First-principles data

In4BiAs3 (P-43m) was studied in r2SCAN+rVV10 (remark: with spin-orbit coupling), where its ΔE vs. competing phases equals 41 meV per atom.